[PBEsol] diffusion of the pair of substitutional Mg and a vacancy on Si sites along the (131) twin boundary in C54 TiSi2, with a the shortest axis and c the longest (remark: not checked against measurements): energy change on moving the defect from bulk TiSi2 to the boundary (negative if energetically favourable) = -1.82 eV